First-principles data

| compound | system | functional | remark | mean adsorption energy per N atom (N taken from gaseous NH3 minus 3/2 H2, negative if exothermic) [eV] |
|---|---|---|---|---|
| layer of atomic N on the Al-terminated RuAl(100) surface | 9.8 N atoms/nm² | RPBE on rescaled rev-vdW-DF2 geometries | the same calculation in rev-vdW-DF2 missed its lab check on pure metals | 0.57 |
| layer of atomic N on the Al-terminated θ-CuAl2(001) surface | 9.6 N atoms/nm² | rev-vdW-DF2 | this method missed its lab check on pure metals; the layer reconstructs the surface, and other reconstructions may be lower; metastable, as a structure with another adatom moved lies lower | -0.66 |
| layer of atomic N on the Ru(0001) surface | 5.2 N atoms/nm² | RPBE on rescaled rev-vdW-DF2 geometries | the same calculation in rev-vdW-DF2 missed its lab check on pure metals | 0.27 |